Calculated properties

* ordered TiSi0.75Ge0.25 [P2/m], under uniaxial strain of +0.8% in the [001] direction: PBE mean density of states in a window of roughly ±0.2 eV centred on E_F 0.513 states/eV per atom
* CdSnTe2 [P-6m2]: r2SCAN+rVV10 mean density of states in a window of roughly ±0.2 eV centred on E_F 0.228 states/eV per atom